Task: estimate the optB88-vdW//r2SCAN+rVV10 result for the reaction C5H7N2* + H2 → IMe + H* at a full inhibitor layer of 1,3-dimethylimidazol-2-ylidene (bound by IMe → C5H7N2* + ½ H2; 3.8 per nm²) on bare Ru(0001) (1.57 nm² cell) (remark: r2SCAN+rVV10 missed its lab check on layers' densities and losses).
Answer: reaction energy (from the separated reactants to the adsorbed products) -0.12 eV, reaction energy (from the separated reactants to the separated products) 1.46 eV, reaction energy (from the separated reactants to the separated products, with the surface annealed) 1.31 eV and desorption energy of the gaseous product 1.58 eV

Task: estimate the optB88-vdW//r2SCAN+rVV10 result for the reaction C2H3O2* + HCl → AcOH + Cl* at a full inhibitor layer of acetic acid (bound by AcOH + OH* → C2H3O2* + H2O; 0.7 per nm²) on methylated amorphous SiO₂ with 2.8 Si-CH₃/nm² and 1.4 OH/nm² (model of SiOCH) (surface cell area 1.45 nm²) (remark: r2SCAN+rVV10 missed its lab check on layers' densities and losses; a higher saddle may lie on the way; one patch of a glass that a learned potential made; the saddle covers only part of the step; the slab may have a lower form).
Answer: activation barrier (from the adsorbed state) 0.67 eV and transition-state energy (relative to the separated reactants) 0.25 eV